DFT results

HSE06 predicts that interstitial hydrogen near the interface between amorphous HfO2 and the underlying amorphous InGaZn4O7 (z = 5.8 Å into a-InGaZn4O7 (z = 0 at interface 1), nearest bonded atoms 1 O at q = +1 and 1 In at q = -1) (remark: one site in one model; shallow levels aren't counted) has an only stable charge state within the gap of amorphous InGaZn4O7 of 1 e.